Calculated properties

the P_Si–H complex near the interface between SiO2 and the polar faces of 4H-SiC (5.8 Å deep in 4H-SiC, interface 1, Si-face (0001) 4H-SiC/SiO2) was studied in HSE (remark: one site in one model; the passivant doesn't stay bonded at the defect; not checked against measurements), where its reaction energy ΔE for passivation with H2 molecules as the atom reservoir (ΔE < 0 if exothermic, E_F at midgap in 4H-SiC) equals 2.18 eV.

Within r²SCAN, a V_O–2H complex near the interface of the HfO2/SiO2 stack with Si0.75Ge0.25(001) strained to Si (distance to interface 1: 2.8 Å, in the a-SiO2 that adjoins the (001)-oriented top surface of Si0.75Ge0.25 there) (remark: one site in one model; not checked against measurements) is found to have a passivation energy referenced to molecular H2 (negative = exothermic, E_F at mid-gap of Si0.75Ge0.25) of -2.34 eV.

Within r2SCAN+rVV10, an O dangling bond (backed by one Al and one H) with added H near the interface of amorphous Al2O3 on monolayer WSe2 (z = 1.9 Å into amorphous Al2O3, with z = 0 at interface 2) (remark: one site in one model; includes a wider rearrangement of the stack; a lower structure may be missing; not checked against measurements) is found to have a ΔE_rxn for passivation against H2 molecules at a mid-gap E_F of monolayer WSe2 (negative exothermic) of -0.55 eV.

an interfacial Al dangling bond backed by three N, with H added, in Si3N4 on the polar faces of Al0.25Ga0.75N (Al0.25Ga0.75N side of interface 1 with Si3N4 (Al0.25Ga0.75N(0001), metal polarity), distance 0.7 Å) was studied in HSE (remark: one site in one model; a lower structure may be missing; not checked against measurements), where its passivation energy referenced to molecular H2 (negative = exothermic, E_F at mid-gap of Al0.25Ga0.75N) equals 0.00 eV.

Pt on Si's site with added H near the interface of SiO2 on Si0.75Ge0.25(001) strained to Si (3.4 Å into the Si0.75Ge0.25 from interface 1) was studied in r²SCAN (remark: one site in one model; not checked against measurements), where its passivation energy referenced to molecular H2 (negative = exothermic, E_F at mid-gap of Si0.75Ge0.25) equals -0.18 eV.

an O dangling bond (backed by one Si) with added H near the interface of SiO2 on Si0.5Ge0.5(001) strained to Si (z = 5.5 Å into amorphous SiO2, with z = 0 at interface 1) was studied in HSE (remark: one site in one model; a lower structure may be missing; this method missed its lab check), where its passivation energy referenced to molecular H2 (negative = exothermic, E_F at mid-gap of Si0.5Ge0.5) equals -2.13 eV.

Within r²SCAN, an O vacancy with added 2 H near the interface of amorphous ZrO2 on amorphous SiO2 (1.2 Å into the amorphous ZrO2 from interface 1) (remark: one site in one model; the defect moves or rebonds away from this site; a lower structure may be missing; the passivant doesn't stay bonded at the defect; a nearby site is lower; a lower state of another sort isn't counted; not checked against measurements) is found to have a ΔE_pass relative to H2 molecules, E_F at mid-gap of a-ZrO2 (negative = exothermic) of 0.35 eV.

an O vacancy with added 2 H near the interface of Al2O3 on cation-terminated In0.5Ga0.5As(001) (0.1 Å into the In0.5Ga0.5As from interface 1, the upper cation-terminated (001) face of In0.5Ga0.5As against Al2O3) was studied in HSE (remark: one site in one model; not checked against measurements), where its passivation energy referenced to molecular H2 (negative = exothermic, E_F at mid-gap of In0.5Ga0.5As) equals 0.02 eV.

In on Si's site with added H near the interface of pseudomorphic Si0.75Ge0.25 on Si(001) (3.4 Å into the Si from interface 1) was studied in HSE (remark: one site in one model; not checked against measurements), where its passivation energy referenced to molecular H2 (negative = exothermic, E_F at mid-gap of Si0.75Ge0.25) equals 0.60 eV.

Within r²SCAN, an O vacancy with 2 H atoms added near the interface between orthorhombic Hf0.5Zr0.5O2(100) and amorphous SiO2 (z = 1.9 Å into amorphous SiO2, with z = 0 at interface 1) (remark: one site in one model; the passivant doesn't stay bonded at the defect; not checked against measurements) is found to have a passivation energy ΔE_pass relative to gas-phase H2 (negative = exothermic), E_F at midgap of orthorhombic Hf0.5Zr0.5O2 of -1.01 eV.

V_Si with 3 H atoms added, near the interface of Si4O5N2 on Si(001) (in the silicon, 3.4 Å away from interface 1) was studied in HSE (remark: one site in one model; a nearby site is lower; a lower state of another sort isn't counted; a broken-symmetry spin state; not checked against measurements), where its ΔE_rxn for passivation (ref. molecular H2, E_F at Si midgap, neg. = exothermic) equals -2.69 eV.

Within r²SCAN, F on N's site with added H near the interface of Al2O3 on GaN(0001) (d = 6.2 Å into GaN, interface 1: Ga-polar GaN(0001)/Al2O3) (remark: one site in one model; not checked against measurements) is found to have a passivation energy referenced to molecular H2 (negative = exothermic, E_F at mid-gap of GaN) of 0.70 eV.

O-deficient site (V_O) with added H close to the a-La2O3/a-SiO2 interface (z = 6.0 Å into amorphous SiO2, with z = 0 at interface 1) was studied in HISS (remark: one site in one model; includes a wider rearrangement of the stack; not checked against measurements), where its ΔE_pass relative to H2 molecules, E_F at mid-gap of a-La2O3 (negative = exothermic) equals 0.28 eV.

Within HSE, N on O's site with added H near the interface of amorphous Al2O3 on β-Ga2O3(-201) (5.9 Å into the β-Ga2O3 from interface 1) (remark: one site in one model; its depth differs with its charge; not checked against measurements) is found to have a passivation reaction energy (negative if exothermic) exchanging atoms with H2 molecules (Fermi level at mid-gap of β-Ga2O3) of -1.57 eV.

Within r²SCAN, O-deficient site (V_O) with added H close to the a-Al2O3/a-SiO2 interface (z = 1.2 Å into amorphous Al2O3, with z = 0 at interface 2) (remark: one site in one model; a lower structure may be missing; not checked against measurements) is found to have a ΔE_pass relative to H2 molecules, E_F at mid-gap of a-Al2O3 (negative = exothermic) of -0.64 eV.

Within r²SCAN, an O vacancy with added H near the interface of orthorhombic HfO2(100) on amorphous SiO2 (0.3 Å into the orthorhombic HfO2 from interface 1) (remark: one site in one model; the passivant doesn't stay bonded at the defect; its depth differs with its charge; not checked against measurements) is found to have a passivation energy ΔE_pass relative to gas-phase H2 (negative = exothermic), E_F at midgap of orthorhombic HfO2 of -0.28 eV.